Calculated properties

Calculations on CdSnO2 [P4/nmm] (at 2 GPa) with GLLB-SC yield a calculated minimum direct energy gap of 1.856 eV.

With PBEsol, we obtain for Na2Zn2CS [P4mm] a calculated minimum direct energy gap of 0.984 eV.